First-principles data

Rh₃Co₁₃ (space group Cmm2, no. 35); MACE-MPA-0 (machine-learned potential); lowest zone-center optical phonon frequency (negative if imaginary) 84.48 1/cm
V₄AuAlB₂ (space group P6̄m2, no. 187); MACE-MPA-0 (machine-learned potential); lowest zone-center optical phonon frequency (negative if imaginary) 53.57 1/cm
Y₂FeAl₄Ge₂ (space group I4/mmm, no. 139); SevenNet-0 (machine-learned potential); lowest zone-center optical phonon frequency (negative if imaginary) 64.11 1/cm
SnZn₃Se₃Te (space group R3m, no. 160); MACE-MPA-0 (machine-learned potential); lowest zone-center optical phonon frequency (negative if imaginary) 15.37 1/cm
C₈H₃₂B₆CrO₂ (space group P2₁/c, no. 14); rVV10 (remark: not the ground state); lowest zone-center optical phonon frequency (negative if imaginary) 30.78 1/cm
TaMo₃Ni₂Co₂ (space group Fmm2, no. 42); PET-OMat-S (machine-learned potential); lowest zone-center optical phonon frequency (negative if imaginary) 87.99 1/cm
YHfSb (space group P4/nmm); WC; lowest zone-center optical phonon frequency (negative if imaginary) 85.74 1/cm
Ti₂WMoCo₈ (space group P3m1, no. 156); EAM (force field); lowest zone-center optical phonon frequency (negative if imaginary) 56.75 1/cm